Simulation summary

Within r2SCAN+rVV10, Rb2LaBiTe4 (rubidium lanthanum bismuth telluride) in P2/m is found to have a b-axis electron effective mass of 0.16 m₀, a conduction-band effective mass 6° off the bc-plane normal of 0.43 m₀ and an electron effective mass at 6° from the c axis of 0.86 m₀. Cs2 Se1 Te3 Y2 in P3m1 was studied in r2SCAN+rVV10, where its electron effective mass in the ab plane equals 0.45 m₀ and its c-axis electron effective mass equals 0.61 m₀. CaYAgS3 (calcium yttrium silver sulfide) in C2/m was studied in DFT (r2SCAN), where its b-axis electron effective mass equals 0.35 m₀, its c-axis electron effective mass equals 0.35 m₀ and its m_e* (⊥ bc) equals 1.1 m₀. Within r2SCAN+rVV10, C12H9ClN4Pt in C2/c is found to have a conduction-band effective mass 3° off the bc-plane normal of 1.9 m₀ and an electron effective mass at 3° from the c axis of 5.0 m₀. Within r2SCAN+rVV10, BaSnP2 (barium tin phosphide) in I-42d is found to have an electron effective mass in the ab plane of 0.45 m₀ and a c-axis electron effective mass of 0.83 m₀. Within r2SCAN+rVV10, CaBi3O4Br3 in I4mm is found to have an electron effective mass in the ab plane of 0.24 m₀ and a c-axis electron effective mass of 1.7 m₀. Within DFT (r2SCAN), F2 Gd1 S2 Y1 in P4mm is found to have an electron effective mass in the ab plane of 0.34 m₀ and a c-axis electron effective mass of 1.0 m₀. Within r2SCAN+rVV10, C8H8Ag2N6O7S in Cc is found to have an effective electron mass at 7° to the [101] direction of 9.2 m₀, a b-axis electron effective mass of 12 m₀ and an electron effective mass along [10−1] of 14 m₀. Within DFT (r2SCAN), BaTaF7 in P21/m is found to have an electron effective mass at 4° from the c axis of 7.8 m₀ and a b-axis electron effective mass of 16 m₀. Within DFT (r2SCAN), Tm2S3 (thulium sulfide) in Pnma is found to have a b-axis electron effective mass of 0.35 m₀, a c-axis electron effective mass of 0.48 m₀ and an electron m* (∥ a) of 0.57 m₀. Within r2SCAN+U, Co1 O4 S1 in Pmn2_1 is found to have a c-axis electron effective mass of 24 m₀, an electron m* (∥ a) of 31 m₀ and a b-axis electron effective mass of 48 m₀. Rb2Li2TeSe in P4mm was studied in r2SCAN+rVV10, where its electron effective mass in the ab plane equals 0.32 m₀ and its c-axis electron effective mass equals 0.25 m₀. Sr2ZnO3 (strontium zinc oxide) in C2/c was studied in DFT (r2SCAN), where its b-axis electron effective mass equals 0.37 m₀, its conduction-band effective mass 17° off the bc-plane normal equals 0.37 m₀ and its electron effective mass at 17° from the c axis equals 0.43 m₀. Within r2SCAN+rVV10, Y3In3USe8 (yttrium indium uranium selenide) in R-3m is found to have an electron effective mass in the ab plane of 6.3 m₀. Within DFT (r2SCAN), Am1 C1 K1 O5 in P6_3/mmc is found to have an electron effective mass in the ab plane of 13 m₀. Within r2SCAN+U+rVV10, C2 Fe2 O7 in C2/c is found to have an electron m* (∥ a) of 9.5 m₀ and a b-axis electron effective mass of 25 m₀.